First-principles data

TaVPd6 [P4/mmm]
functional: SOGGA
D(E) averaged from about 0.4 eV below to about 0.4 eV above E_F: 0.749 states/eV per atom
max. atomic spin moment m_s: 1.907 Bohr magnetons

trigonal RuRhCo [P3m1], neutral rhodium antisite on the ruthenium site, 27-atom supercell, referenced to the pure elements
functional: HSE06 hybrid DFT
remark: doubtful: it includes the strain energy of another functional's geometry
formation energy: -0.4 eV

Ga7AlN5P3 [Pm], neutral N interstitial, 32-atom cell, from the pure elements
functional: DFT (PBEsol)
formation energy: 2.2 eV

triclinic AuGaTe3 [P-1], (010) facet, t_film = 19.2 Å
functional: HSE06 hybrid DFT
calculated band gap: 0.4 eV